Computed values

DFT-LDA gives Cr(W) in hexagonal WRh3 (space group P6_3/mmc, No. 194) (1 in 6) (remark: doubtful: it includes the strain energy of another functional's geometry) a substitution energy of 1.0 eV.